{"compound": "In-Ga-O in the amorphous phase (In:Ga at. ratio 3:1)", "system": "O atom (bonded to 3 In and 1 Ga; 3.24 Å from the defect) at interstitial H (charge -1; as a hydroxyl; nearest metals In at 2.7 Å, In at 2.7 Å, In at 2.7 Å, In at 2.8 Å and In at 2.9 Å)", "method": "HSE06 on r²SCAN geometries", "remark": "such values missed their lab check; a learned potential made the glass; it may ionize in a larger cell; metals trap two of the electrons, and in HSE06 such forms are almost never as stable as charge +1", "C_Q(¹⁷O) [MHz]": 2.32}
{"compound": "amorphous In₂O₃", "system": "O atom (bonded to 4 In at 2.04 to 2.29 Å), pristine, quenched model 1", "method": "r²SCAN with semicore states", "remark": "such values missed their lab check; a learned potential made the glass", "C_Q(¹⁷O) [MHz]": -3.86}